First-principles data

Formula; Symmetry; Functional; Result
monoclinic Na2Se4SnU; P2/m; r2SCAN+rVV10; volume 26.3 Å³ per atom
tetragonal Ag2SrZn2; I4/mmm; r2SCAN; "width of hyperbolic range 0.00 eV; mean interband ε2 from 800 to 2500 nm 35"
orthorhombic Pd3PtTi2; Cmmm; r2SCAN; "nearest neighbours (Ti–Pd) 2.71 Å; nearest neighbours (Ti–Pt) 2.72 Å; nearest neighbours (Pd–Pd) 2.74 Å"
tetragonal GaMg4Sn3Sr2; P-4m2; r2SCAN; "unscreened plasma energy of free electrons 3.95 eV; least unscreened plasma energy over polarisations 0.93 eV; lowest plasmon 11.71 eV; sunlight absorbed by an opaque piece 48 %; daylight through a 10 nm film 24 %; width of hyperbolic range 0.59 eV"
BiV2O6; P-1; HSE06; sizes of the largest moments within atomic spheres (V) 0.71 μB
hexagonal Fe3GeSc2; P63/mmc; r2SCAN; "electrons per atom (filled shells, Sc 3d) 1.9; band centre from the Fermi level (filled shells, Sc 3d) -1.80 eV; electrons per atom (filled shells, Fe 3d) 6.8; band centre from the Fermi level (filled shells, Fe 3d) -2.32 eV; electrons per atom (filled shells, Ge 4s) 1.4; band centre from the Fermi level (filled shells, Ge 4s) -9.40 eV"
monoclinic Ag8GaIn2; C2/m; r2SCAN; "elastic constant (C11) 122 GPa; elastic constant (C12) 83.3 GPa; elastic constant (C13) 61.1 GPa; elastic constant (C22) 102 GPa; elastic constant (C23) 87.6 GPa; elastic constant (C33) 128 GPa"
Ba2In15Bi2; R-3m; r2SCAN; "quadrupole coupling size (Bi) 487 MHz; highest NQR line (Bi) 81.2 MHz"